First-principles data

crystal; case; theory; remark; energy relative to the mean of the two neighbouring charge states (positive if this form is never stable) [eV]
amorphous InGaZnO4 generated with a cooling rate of 3 K/ps; "O vacancy holding one H (charge 0; as H on metal; the missing O was bonded to 2 In, 1 Ga and 1 Zn; nearest metals In at 1.6 Å, Ga at 2.3 Å, Zn at 2.3 Å, In at 2.4 Å and Ga at 3.4 Å)"; DFT-HSE06; "not checked against measurements; a learned potential made the glass; it may ionize in a larger cell"; 0.86
amorphous In-Ga-Zn oxide (In:Ga:Zn = 1:3:6); "O vacancy (charge +1; the missing O was bonded to 2 Ga and 1 Zn; nearest metals Ga at 1.8 Å, Zn at 2.2 Å, Ga at 2.3 Å, Zn at 3.1 Å and Ga at 3.1 Å)"; DFT-HSE06; "not checked against measurements; a learned potential made the glass; it may ionize in a larger cell"; 0.67